First-principles data

crystal; case; functional; remark; log10 of the Ru(0001)/Si₃N₄ uptake rate ratio at 150 °C; log10 of the Ru(0001)/Si₃N₄ uptake rate ratio at 250 °C; log10 of the Ru(0001)/Si₃N₄ uptake rate ratio at 350 °C
clean Ru(0001) vs. a-Si₃N₄, σ(NH₂) = 4.3 nm⁻², σ(NH) = 4.3 nm⁻²; "initial uptake of bis(ethylcyclopentadienyl)ruthenium after the inhibitor trimethylamine (100 Pa; a full layer wherever it stays), precursor partial pressure 10 Pa"; transition-state theory on r2SCAN+rVV10 (no better than guessing on published processes); "this method missed its lab check on sticking probabilities; first steps on ideal surfaces, not a film's selectivity; one patch of a glass that a learned potential made; the slab has a lower form; this approach missed its lab check on selectivity; uptake on Ru(0001) is rough; uptake on Si3N4 is rough"; 16.3; 13.1; 11.0